First-principles data

Hg₄Se₅Zn [R3m, no. 160] | r²SCAN+rVV10 | formation energy -0.33 eV/atom
K₂Pd₃Se₄ [Fddd, no. 70] | r2SCAN meta-GGA | shear modulus 9 GPa | Young's modulus 24 GPa
Na₃S₈Sn₄ [C2/m, no. 12] | r²SCAN+rVV10 | formation energy -0.78 eV/atom
Cu2ZnSiSe4 [Pmn21] | r²SCAN+rVV10 | density 5.34 g/cm³ | energy above competing phases 2 meV/atom | cohesive energy 3.67 eV/atom; vs experiment: density 5.22 g/cm³ (orthorhombic)
CsNa3Au [R-3m] | r²SCAN+rVV10 | volume 40.7 Å³/atom
LiNb₃O₁₀Sr₂ [I4̄m2, no. 119], (001) surface plane | r2SCAN meta-GGA | ionization energy 5.97 eV
mcbirneyite (Cu₃O₈V₂) | r²SCAN+U+rVV10 | largest atomic moment 0.67 μB | magnetisation 0.00 T | lead of parallel spins over the best other order -10 meV per magnetic atom
Nb₃SiTe₆ [Pnma, no. 62], (010) surface plane | r²SCAN+D4 | work function 4.93 eV